Calculated properties

TiTaC2 (space group R-3m, rhombohedral); r²SCAN; density of states N(E) averaged over approximately EF ± 0.4 eV 0.259 states/eV per atom
NbPtGe (space group Pnma, orthorhombic), (010) surface plane, 5.9 Å slab; r2SCAN+SOC; γ_surf 1.99 J/m^2
NbCoTe2 (space group P3m1, trigonal), neutral Nb-on-Te antisite defect (4-fold site), 36-atom supercell; rVV10; total magnetic moment per cell 1 Bohr magnetons; largest local magnetic moment (spin contribution) 0.408 Bohr magnetons
TaMoSe3Te (space group Cm, monoclinic), atomically thin sheet, 2L; r2SCAN+rVV10; theoretical VBM–CBM gap 0.00 eV
YScAs2O8 (space group I-4m2, tetragonal), neutral As vacancy (site 2 of 2), relative to the pure elements, supercell of 36 atoms; PET-OMat-S (machine-learned potential); energy of formation 8.05 eV
MgBe3C4N8 (space group I222, orthorhombic); GGA-PBEsol; average distance d_avg from Mg to the 4 nearest atoms 2.085 Å
PdCu2Sn2 (space group P-6m2, hexagonal), substitutional Li impurity at the Pd site, substitution level 1/6; HISS; density of states N(E) averaged over approximately EF ± 0.4 eV 0.252 states/eV per atom
Mg6Ag5Sn (space group Immm, orthorhombic), substitutional Sb impurity at the Sn site, substitution level 1/4; mBEEF; density of states N(E) averaged over approximately EF ± 0.4 eV 0.268 states/eV per atom
Sc2PdAg (space group P4/mmm, tetragonal), neutral Sc-on-Ag antisite defect, relative to the pure elements, supercell of 32 atoms; OFR2 (remark: doubtful: it includes the strain energy of another functional's geometry); energy of formation 1.16 eV
Sr4In8O15N (space group Pm); r²SCAN; largest local magnetic moment (spin contribution) 0.747 Bohr magnetons
Ag3Al (space group C2/m, monoclinic), (100) surface plane, 6.0 Å slab; r²SCAN; density of states N(E) averaged over approximately EF ± 0.2 eV 0.328 states/eV per atom
Sc2Co2Si (space group C2/c, monoclinic), (010) surface plane, 10.0 Å slab; GGA-PBEsol; γ_surf 1.93 J/m^2